N2O adsorbed on bare Pd(111), coverage 0.95 per nm², intact by r²SCAN+rVV10 -> shortest N_ads–Pd_surf bond distance 2.16 Å, largest adsorption-induced change in N-N bond length 0.007 Å, largest-magnitude change in N-O bond length on adsorption (signed) -0.003 Å
A-type La2O3, O interstitial (O_i), spin magnetic moments of 0 and 1 μB in charge states 0 and -1, respectively, metastable in charge state 0 by HSE06 (remark: one charge is never the lowest (negative U)) -> mass-weighted displacement ΔQ between charge states 0 and -1 6.29 amu^½ Å, max. atomic displacement, 0/-1 0.93 Å